DFT results

crystal	space group	case	functional	remark	result
Si	-	As_Si-Si_i complex, total magnetic moment 1 μB for q = +2 and 0 μB for q = +1, metastable configuration at q = +1	DD-r2SCAN + one-dimensional multiphonon theory with HSE06 coupling	one charge is never the lowest (negative U); it has rearranged away from the named sites; the pair isn't bound at some charges; from an extrapolated curve; such values missed their lab check badly, and real capture can be far faster	direct MPE hole capture cross section at 300 K (initial charge +1) 7.2e-17 cm²
perovskite BaZrO3 with 2 Sc for Zr and 1 O vacancy in 8 formula units	-	lowest arrangement found, stress-free, space group P4/mmm, pseudocubic axes a ≤ b ≤ c	PBEsol on r2SCAN+rVV10 geometries	not checked against measurements; its symmetry isn't settled	mean Z*aa(Ba) 2.67 e; bb component of the Born effective charge tensor averaged over Ba sites 2.67 e; ⟨Z*cc⟩ of Ba 2.83 e; mean Z*aa(Zr) 5.93 e; bb component of the Born effective charge tensor averaged over Zr sites 5.93 e; ⟨Z*cc⟩ of Zr 6.04 e
N_2O≡Si dangling bond near the Si(001)/Si4O5N2 interface	-	1.9 Å into the amorphous Si4O5N2 from interface 1, total charge 0, reaction: Si-Cl + H2O → Si-OH + HCl	DFT (r2SCAN)	one path at one site in one model; not checked against measurements	energy of the initial state with respect to a lone neutral passivated site and a free H2O molecule -0.34 eV; ΔE of the final state (reference: passivated site alone at q = 0 and free H2O) -0.73 eV
amorphous InGaZnO4 with 6.9 OH/nm²	-	gain peak (mostly the O-H stretch of hydrogen-bonded OH bonded to Ga and In) in the infrared difference spectrum (after less before, reacting groups only, field normal to the surface, 20 cm-1 line width) of the step O-AlCl2* + H2O → O-AlCl(OH)* + HCl (earlier: AlCl3 monomer binds at O-H and loses Cl as HCl), cell area 1.2 nm²	r2SCAN+rVV10	such values missed their lab check in r2SCAN+rVV10; one small patch, and a learned potential made the glass; noisy force constants; the product may have lower forms	vibrational frequency in the harmonic approximation 3247 cm⁻¹
HfZrO4	Pc	Si on Hf's site next to W on Hf's site, polar orthorhombic phase, Hf and Zr in alternate (001) planes, charge 0, spin 1, about C1 symmetry, nucleus: W with 7 O at 1.97 to 2.37 Å, part of the defect and with the most spin	DD-PBE0 on HSE06 geometries	transition-metal guests' couplings missed their lab check; much of the isotropic part may be the PAW potential's error; the PAW potential made test molecules' isotropic parts too large; the orbital term is left out, and may be large; the isotropic part lacks core polarization	¹⁸³W isotropic hyperfine coupling constant -189 MHz
amorphous indium gallium zinc oxide with an atomic ratio of In:Ga:Zn = 4:1:1	-	O atom (bonded to 1 In, 1 Ga and 1 Zn; 3.44 Å from the defect) at interstitial H (charge -1; as a hydroxyl; nearest metals Zn at 2.4 Å, In at 2.7 Å, In at 3.1 Å, Ga at 3.1 Å and Ga at 3.2 Å)	HSE06 on r2SCAN geometries	such values missed their lab check; a learned potential made the glass; it may ionize in a larger cell; metals trap two of the electrons, and in HSE06 such forms are almost never as stable as charge +1; includes a lasting rearrangement of the glass	¹⁷O quadrupolar coupling constant C_Q 4.18 MHz
HCOOH adsorbed on Ru(0001) precovered with 1.3 (Cp) per nm²	-	1.59 nm² cell	optB88-vdW//rev-vdW-DF2	the same calculation in rev-vdW-DF2 missed its lab check on clean surfaces	adsorption energy E_ads (negative = bound) -0.87 eV
amorphous SiO2 with 4.1 OH/nm²	-	band of the bend of OH bonded to Mo and Si (one mode per cell) at the reacting site before the step O-H* + O-MoOCl3* → (O)2MoOCl2* + HCl (earlier: MoOCl4 binds at O-H and loses Cl as HCl), cell area 1.5 nm²	r2SCAN+rVV10	not checked against measurements; one small patch, and a learned potential made the glass	IR intensity per cell with the field normal to the surface 36 km/mol
the reaction HCHO* → HCO* + H* on Mo(110) precovered with 6.2 Br per nm²	-	1.12 nm² cell	r2SCAN+rVV10//rev-vdW-DF2	the same calculation in rev-vdW-DF2 missed its lab check on clean surfaces' barriers; any barrier to entering the layer is left out	apparent activation energy relative to the gas-phase reactant -1.66 eV
shorted metal-ferroelectric-metal structure of Pca2_1 Hf0.5Zr0.5O2(111) with Ru(0001) as top and bottom electrodes	-	6 cation planes thick, ordered alloy, hcp Ru strained to fit the film, abrupt single-domain model, polarization counted from cubic fluorite, with Mo in place of the metal of the electrode's first plane at its top interface, polarized toward the top interface, planes counted from the interface that the polarization points away from	r2SCAN+rVV10	not checked against measurements	N(EF) in cation plane 1 0.090 per eV per cation; N(EF) in cation plane 2 0.0053 per eV per cation; N(EF) in cation plane 3 0.00029 per eV per cation; N(EF) in cation plane 4 0.00031 per eV per cation; N(EF) in cation plane 5 0.0072 per eV per cation; N(EF) in cation plane 6 0.13 per eV per cation
Al1 N1	-	Be_Al-Zr_Al complex, charge +1, spin 1/2, about C1 symmetry, nucleus: Be with 3 N at 1.68 to 1.72 Å, part of the defect, 2.61 Å from the atom with the most spin	r2SCAN on HSE06 geometries	-	A_iso(⁹Be) 1.44 MHz; ⁹Be anisotropic hyperfine parameter b (A∥ = a + 2b) -0.49 MHz; e²qQ/h (⁹Be) 1.94 MHz; atomic spin population (Voronoi partitioning) 0.004 electrons
Bi1 Sb1 Te3	#10	Zn_Sb, atomically ordered alloy	DD-RSH-CAM + a hydrogenic model with r2SCAN's band mass	an unsure finite-size correction; spin-orbit coupling matters here, and is left out; this method missed its lab check	E(-1/0) - E_VBM 0.00 eV; E_CBM - E(-1/0) 0.47 eV
amorphous gallium zinc oxide with an atomic Ga:Zn ratio of 1:5	-	O atom (bonded to 1 Ga and 3 Zn; 3.25 Å from the defect) at interstitial H (charge +1; as a hydroxyl; nearest metals Ga at 2.4 Å, Zn at 2.4 Å, Zn at 2.5 Å, Ga at 2.6 Å and Zn at 2.7 Å)	HSE06 on r2SCAN geometries	such values missed their lab check; a learned potential made the glass	¹⁷O quadrupolar coupling constant C_Q -3.03 MHz
monoclinic HfO2	P21/c	F on O's site next to Sr on Hf's site, charge 0, spin 1/2, on the O site with 3 Hf at a mean 2.08 Å, about C1 symmetry	PBEsol on HSE06 geometries	this charge is never the stable one	integrated spin density summed over all F sites 0.00 electrons; integrated spin density summed over all Hf sites -0.01 electrons; integrated spin density summed over all O sites 1.00 electrons; integrated spin density summed over all Sr sites 0.02 electrons
zinc blende Zn0.67Mg0.33O with In on 12.5% of the cation sites and compensating vacancies on 6.25% of the cation sites	-	stress-free, one quasi-random Zn23Mg16In6O48 cell	DFT (LDA)	not checked against measurements	a-axis lattice constant 4.526 Å
bixbyite In2O3	-	Mo_In-F_i complex, charge 0, spin 1, on the In site with 6 O at a mean 2.19 Å, about C1 symmetry, nucleus: In with 6 O at 2.13 to 2.23 Å, 3.4 Å from the atom with the most spin	hybrid DFT (HSE06)	-	e²Qq/h of ¹¹⁵In 115 MHz; ηQ 0.87; atomic spin population (Voronoi partitioning) 0.007 electrons; Ns↑ − Ns↓ in the atom's PAW sphere 0.007 electrons; local p-channel spin population (PAW-sphere projection) 0.003 electrons
clean (-111)-oriented monoclinic ZrO2 surface	-	surface O atom (bonded to 2 Zr, and to Si of the adsorbate; 0.1 Å above the adsorbate-free surface's top heavy atom) beside reacted SiMe3F (split into C3H9Si (on O) and F (on Zr)), adsorption density 0.75 nm⁻²	HSE06 ΔSCF on r2SCAN+rVV10 geometries	its lab check passed, but had no case like this; other products may be lower	BE(O 1s) relative to E_vac of the surface prior to adsorption (single-line experimental calibration) 536.03 eV; O 1s binding energy shift relative to the substrate peak 0.86 eV
(0001)-oriented β-Si3N4 with surface concentrations of 6.0 × 10¹⁴ NH2/cm² and 6.0 × 10¹⁴ NH/cm²	-	C atom (in C6H18N3Zr; bonded to 3 H and N; one of 2 alike) of the adsorbed product of the step N-Zr(NEtMe)3* + NH3 → N-Zr(NH2)(NEtMe)2* + HNEtMe (earlier: Zr(NEtMe)4 binds at N-H and loses NEtMe as HNEtMe), adsorption density 0.67 nm⁻²	PBEsol ΔSCF on r2SCAN+rVV10 geometries	not checked against measurements; the product may have lower forms	ΔEB(C 1s) referenced to the mean of 4 C atoms bonded to 3 H and N in gas-phase TEMAZ -1.50 eV
4H-SiC	#186	Be_Si, 4H polytype, charge 0, spin 1, on the hexagonal site of Si, about Cs symmetry, nucleus: C with 4 Si at 1.88 to 1.90 Å, 3.01 Å from the atom with the most spin, mean of 2 alike	r2SCAN on HSE06 geometries	in a test radical the isotropic part was over 25% off the all-electron value	¹³C Fermi contact term a 6.14 MHz; ¹³C anisotropic hyperfine parameter b (A∥ = a + 2b) 2.61 MHz
amorphous In-Ga-Zn oxide (In:Ga:Zn = 5:1:3)	-	O atom (bonded to 4 In at 2.14 to 2.29 Å), defect-free, quenched sample 5	HSE06 on r2SCAN geometries	such values missed their lab check; a learned potential made the glass; the sign means little, as η is near 1	¹⁷O quadrupolar coupling constant C_Q 3.97 MHz
hydroxyl-covered (0001) face of alpha-Al2O3 bearing 15.3 bridged OH groups per square nanometre	-	surface O atom (bonded to 2 Al, and to Ru of the adsorbate; accepting an H bond from O; 0.1 Å below the adsorbate-free surface's top heavy atom) beside the adsorbed product of the step O-H* + RuCp2 → O-Ru(C5H5)* + CpH, adsorption density 0.73 nm⁻²	HSE06 ΔSCF on r2SCAN+rVV10 geometries	its lab check passed, but had no case like this; the product may have lower forms	O 1s binding energy shift relative to the substrate peak -1.14 eV
amorphous indium gallium zinc oxide with an atomic ratio of In:Ga:Zn = 1:3:2	-	Zn atom (neighbours O at 2.03 and 2.11 Å; H at 1.58 Å; nearest metal Zn at 2.48 Å; 1.58 Å from the defect) at an O vacancy with one H 2.6 Å away (charge -1; as H on metal; the missing O was bonded to 1 Ga and 3 Zn; the metals nearest to the vacant site are Ga at 1.5 Å, Zn at 1.7 Å, Zn at 1.8 Å, Zn at 3.0 Å and Ga at 3.3 Å)	HSE06 ΔSCF on r2SCAN geometries	not checked against measurements; a learned potential made the glass; metals trap two of the electrons, and in HSE06 such forms are almost never as stable as charge +1; without the cell's charged background, about 0.2 eV higher per unit of positive charge	core-electron binding energy shift ΔCEBE of Zn 2p from the Zn mean in the defect-free film 0.41 eV
Al3 Ni2	#164	vacancy-mediated migration of calcium, substituting for Ni, as a complex with a vacant Ni site	PBEsol on r2SCAN geometries	not checked against measurements; the host rearranges differently round the pair and the lone vacancy; in the lowest pair an atom of Al has filled the Ni vacancy and left its own site empty	vacancy–solute binding energy, positive for attraction 2.47 eV
WOCl4(ads) → WCl4(ads) + O(ads) on tetragonal WSi2(112) (Si termination, O precoverage 12.1 nm⁻²)	-	surface cell area 1.24 nm²	harmonic transition-state theory on RPBE//rev-vdW-DF2	the surface itself rearranges; it may split as it lands; the barrier may be far too high, as the path may not begin at the reactant's lowest pose; the layer rearranges into a higher form than its reference, and a lower one may exist; may include a further rebuilding of the surface; may be too fast, as any rise to the separated fragments isn't counted	log10(k1/s⁻¹), forward step, T = 200 °C -22.7; log10(k1/s⁻¹), forward step, T = 300 °C -16.8; log10(k1/s⁻¹), forward step, T = 400 °C -12.6